DFT results

According to DFT-r2SCAN, NaRh2NbO6 in P1 has a formation energy from the elements of -1.77 eV/atom.

According to r²SCAN+rVV10, Cu3GaO6 in C2/m has a calculated E_g of 0.00 eV.

At the DFT-r2SCAN level, Be2AlO2N in R3m shows a G of 185 GPa and a Young's modulus (Y) of 440 GPa.

According to DFT-PBEsol, NbVMoAu in P4/nmm has a crystal density of 11.50 g/cc, an energy relative to competing phases of 111 meV/atom and a total density of states (TDOS) at E_F of 1.05 per eV per atom.

According to DFT-r2SCAN, MgIn2Ga in Cmc21 has a magnetic moment per atom of 0.00 Bohr magnetons per atom.

According to r²SCAN+rVV10, InBi in F-43m has a K_0 of 38 GPa.

According to DFT-r2SCAN, Sr2GeO3 in Pbcn has a crystal density of 4.89 g/cc, an energy relative to competing phases of 31 meV/atom and an E_coh of 5.23 eV/atom.

At the DFT-r2SCAN level, Gd3RuO6 in P21/c (remark: the magnetic order is undecided) shows a maximum magnetic moment on an individual atom of 6.85 μ_B, a saturation magnetic polarisation J_s of 0.71 T and a magnetic energy difference ΔE = E_other − E_FM (lowest-energy other order) of -3 meV per magnetic atom.

At the r²SCAN+rVV10 level, PtIrBr7 in P21/c shows a cell volume per atom of 27.0 Å^3/atom.

At the r²SCAN+U level, Al2Mo4O9 in C2/m shows a magnetic moment per atom of 0.00 Bohr magnetons per atom.

According to DFT-r2SCAN, Ti2Mo in I4/mmm has a formation energy from the elements of -0.04 eV/atom.

At the the RPA on the volume (on r²SCAN's orbitals) level, NaV3O6 in P-6 shows a RPA equilibrium volume of 10.33 Å^3/atom.

At the DFT-r2SCAN level, NbCu2 in P6/mmm shows a G of 89.2 GPa and a Young's modulus (Y) of 230 GPa.

At the r²SCAN+rVV10 level, TlZr3F13(20-21) in P-3m1 shows an E_surf of 0.42 J/m2.

According to DFT-r2SCAN, LiFeGe in F-43m has a G of 28 GPa and a Young's modulus (Y) of 73 GPa.

At the r²SCAN+U+rVV10 level, NiMn2O6 in P-31m shows a cell volume per atom of 10.2 Å^3/atom.